r²SCAN+rVV10 predicts that Zr<sub>2</sub>Co<sub>3</sub>Al (No. 166) has a N(E) within ~0.4 eV of E<sub>F</sub> of 0.941 states/eV per atom.

BLYP predicts that Sc<sub>3</sub>PS<sub>2</sub> (No. 12) has a N(E) within ~0.4 eV of E<sub>F</sub> of 0.484 states/eV per atom.

rVV10 gives Ti<sub>4</sub>Ta<sub>4</sub>Se<sub>3</sub>S (No. 107) a N(E) within ~0.4 eV of E<sub>F</sub> of 0.627 states/eV per atom.

HSE06 predicts that LuB (No. 11) has a N(E) within ~0.4 eV of E<sub>F</sub> of 0.446 states/eV per atom and a largest normal-mode wavenumber at the simulation cell's Brillouin-zone center of 928.2 cm^-1.

PBEsol gives Bi<sub>5</sub>SbAs<sub>3</sub>Se<sub>3</sub> (No. 8) a N(E) within ~0.4 eV of E<sub>F</sub> of 0.456 states/eV per atom, a largest normal-mode wavenumber at the simulation cell's Brillouin-zone center of 149.5 cm^-1 and an E<sub>mix</sub> (ref. Bi<sub>2</sub>AsSe and Sb<sub>2</sub>AsSe, both R-3m) of 1.639 meV atom⁻¹.

HSE06 gives La<sub>3</sub>Y<sub>3</sub>InGa<sub>2</sub>Ge<sub>3</sub> (No. 5) (-3% biaxial strain in the (001) plane) a N(E) within ~0.4 eV of E<sub>F</sub> of 0.541 states/eV per atom, an E<sub>strain</sub> of 23.91 meV atom⁻¹ and a mean biaxial stress (tension positive) of -5.172 GPa.

r2SCAN gives CoNi<sub>5</sub>Mg<sub>2</sub>C<sub>2</sub> (No. 139) (remark: doubtful: the cells may be in different spin or electronic states, so their differences needn't come from the stated change) a N(E) within ~0.4 eV of E<sub>F</sub> of 0.549 states/eV per atom and an E<sub>mix</sub> (ref. Co<sub>3</sub>MgC and Ni<sub>3</sub>MgC, both Pm-3m) of -14.77 meV atom⁻¹.

LDA gives YSc<sub>3</sub>Al<sub>4</sub>Pb<sub>4</sub> (No. 8) (on the lattice of YSc3Al4Ge4) a N(E) within ~0.4 eV of E<sub>F</sub> of 0.350 states/eV per atom.

MS-B86bl predicts that Hf<sub>2</sub>ZrIr<sub>6</sub>Pt<sub>3</sub> (No. 12) (+1.5% biaxial strain in the (001) plane) has a N(E) within ~0.4 eV of E<sub>F</sub> of 0.500 states/eV per atom, an E<sub>strain</sub> of 13.05 meV atom⁻¹ and a mean biaxial stress (tension positive) of 8.853 GPa.

rSCAN predicts that In<sub>4</sub>NP<sub>2</sub>As (No. 25) has a N(E) within ~0.4 eV of E<sub>F</sub> of 0.032 states/eV per atom.

PBEsol predicts that SrMg<sub>3</sub>Ga (No. 63) has a N(E) within ~0.4 eV of E<sub>F</sub> of 0.555 states/eV per atom and a largest normal-mode wavenumber at the simulation cell's Brillouin-zone center of 273.5 cm^-1.

LDA predicts that Co<sub>2</sub>AgAl (No. 69) has a N(E) within ~0.4 eV of E<sub>F</sub> of 1.386 states/eV per atom, a spin polarization around the Fermi energy of -69.55 % and a maximum site-projected spin moment of 1.081 μ_B.

r2SCAN predicts that TiNbWAl9 (Fmm2) has a N(E) within ~0.4 eV of E<sub>F</sub> of 0.204 states/eV per atom.

BLYP gives NbRu (No. 59) a N(E) within ~0.4 eV of E<sub>F</sub> of 1.216 states/eV per atom.

r2SCAN gives LaAgMg3In2 (P-4m2) a N(E) within ~0.4 eV of E<sub>F</sub> of 0.437 states/eV per atom, a largest normal-mode wavenumber at the simulation cell's Brillouin-zone center of 232.7 cm^-1 and an E<sub>mix</sub> (ref. LaAgIn<sub>5</sub> and LaAgMg<sub>5</sub>, both P4/mmm) of -102.4 meV atom⁻¹.

r2SCAN predicts that V<sub>2</sub>Ru<sub>2</sub>PtAu<sub>3</sub> (No. 69) (remark: doubtful) has a N(E) within ~0.4 eV of E<sub>F</sub> of 0.688 states/eV per atom, a spin polarization around the Fermi energy of 71.32 %, a largest normal-mode wavenumber at the simulation cell's Brillouin-zone center of 225.4 cm^-1 and a maximum site-projected spin moment of 1.891 μ_B.

PBEsol+SOC predicts that CrWSb<sub>4</sub> (No. 97) has a N(E) within ~0.4 eV of E<sub>F</sub> of 0.712 states/eV per atom, a maximum site-projected spin moment of 2.586 μ_B and a maximum absolute site-resolved orbital moment m<sub>orb</sub> of 0.020 μ_B.

LDA predicts that La<sub>6</sub>Zr<sub>3</sub>O<sub>2</sub> (No. 139) has a N(E) within ~0.4 eV of E<sub>F</sub> of 1.353 states/eV per atom.

r²SCAN+rVV10 gives Pd<sub>6</sub>FeCoAg<sub>4</sub> (No. 139) (remark: not the ground state) a N(E) within ~0.4 eV of E<sub>F</sub> of 0.488 states/eV per atom, a spin polarization around the Fermi energy of -38.59 % and a maximum site-projected spin moment of 3.470 μ_B.

HSEsol gives Pd<sub>6</sub>CuAu<sub>2</sub>Zn<sub>3</sub> (No. 65) (at 20 GPa) a N(E) within ~0.4 eV of E<sub>F</sub> of 0.181 states/eV per atom.

LDA gives ZnGaSnSb3 (Imm2) (remark: doubtful) a N(E) within ~0.4 eV of E<sub>F</sub> of 0.121 states/eV per atom.

N12 predicts that Lu<sub>2</sub>InSn<sub>3</sub>O<sub>6</sub> (No. 12) (-3% biaxial strain in the (010) plane) has a N(E) within ~0.4 eV of E<sub>F</sub> of 0.130 states/eV per atom and a mean biaxial stress (tension positive) of -7.105 GPa.

r2SCAN predicts that Ir<sub>2</sub>AgAuSn<sub>8</sub> (No. 139) (+6.75% shear strain between [001] and [100]) has a N(E) within ~0.4 eV of E<sub>F</sub> of 0.397 states/eV per atom, an E<sub>strain</sub> of 7.815 meV atom⁻¹ and a shear stress τ of 1.511 GPa.

PBEsol predicts that Ti<sub>3</sub>AlN<sub>4</sub> (No. 221) has a N(E) within ~0.4 eV of E<sub>F</sub> of 0.376 states/eV per atom, a modulus of rigidity (Hill average) of 195.9 GPa, a Hill-averaged Young's modulus of 478.8 GPa, a largest normal-mode wavenumber at the simulation cell's Brillouin-zone center of 584.6 cm^-1, an E<sub>mix</sub> (ref. AlN and TiN, both Fm-3m) of 119.9 meV atom⁻¹ and a Poisson's ratio (Hill) of 0.222.